DFT results

formula & system & functional & remark & initial-state oxygen 1s core-electron binding energy minus its mean value in the film without defects [eV] & initial-state O 1s core-level binding energy shift relative to the same atom in the defect-free structure [eV] \\
\hline
amorphous InGaZnO$_4$ (a-InGaZnO$_4$) & O atom (bonded to 2 In and 1 Ga; 3.88 Å from the defect) at an O vacancy (charge 0; the missing O was bonded to 3 In and 1 Ga; nearest metals In at 1.7 Å, In at 2.2 Å, Ga at 2.2 Å, In at 2.3 Å and Ga at 3.5 Å) & r²SCAN & not checked against measurements; a learned potential made the glass; it may ionize in a larger cell; with the core hole its sign may differ & -0.71 & -0.06 \\